First-principles data

A C interstitial in TaN [#189] (another low site, C takes a site of N and pushes that atom out, C next to 5 Ta, host N displaced off the lattice sites, 0.02 Å from the nearest ideal N site, displaced host atom 3.7 Å away) was studied in PBEsol on rescaled r²SCAN geometries (remark: not checked against measurements; the lowest interstitial has a host atom off its site, which may take a high barrier to reach), where its energy relative to r2SCAN's most stable site (C next to 5 Ta, host N displaced off the lattice sites), without zero-point energy equals 0.04 eV.
A He interstitial in Mo3Si [#223] (another low site, He next to 3 Mo and 1 Si, 1.66 Å from the nearest ideal Si site) was studied in r²SCAN+rVV10 on rescaled r²SCAN geometries (remark: not checked against measurements), where its energy above the r2SCAN ground-state configuration (He coordinated by 3 Mo and 2 Si, ZPE not included) equals 0.24 eV.
Interstitial Ar in Pd [Fm-3m] (another low site, Ar next to 6 Pd, host Pd displaced off the lattice sites, 1.38 Å from the nearest ideal Pd site) was studied in RPBE on rescaled r²SCAN geometries (remark: not checked against measurements; run without spin, though r2SCAN would give the crystal moments; the small cell strains the interstitial, raising its energy), where its E − E_min, E_min being r2SCAN's most stable Ar site (13 Pd neighbours, host Pd off its ideal sites), without zero-point correction equals 0.26 eV.
An I interstitial in Pt [#225] (another low site, I next to 6 Pt, 1.97 Å from the nearest ideal Pt site) was studied in RPBE on rescaled r²SCAN geometries (remark: not checked against measurements; run without spin, though r2SCAN would give the crystal moments; the small cell strains the interstitial, raising its energy), where its E − E_min, E_min being r2SCAN's most stable I site (9 Pt neighbours, host Pt off its ideal sites), without zero-point correction equals 0.06 eV.